Computed values

* (101)-oriented alpha-cristobalite SiO₂ with 4.9 Q3 Si-OH surface sites per nm², band of the Si-O stretch of OH bonded to Si (mixed with the motion of the slab's own bonds; the lower in wavenumber of 2 such; one mode per cell) at the reacting site after the step O-Hf(C5H5)(NMe2)2* → O-HfH(C5H5)(NMe2)* + MeN=CH2 (earlier: HfCp(NMe2)3 binds at O-H and loses NMe2 as HNMe2), supercell cross-section 1.6 nm²: r2SCAN+rVV10 (remark: not checked against measurements; the product may have lower forms) infrared intensity (per cell, field normal to the surface) 57 km/mol